First-principles data

WMoS2Te2 (Pm, #6), two-dimensional crystal, 2-layer stack by r²SCAN+rVV10 -> mean nearest-neighbor separation 2.509 Å, thickness d from the bottommost to the topmost atom 10.64 Å, average layer spacing d_avg 7.093 Å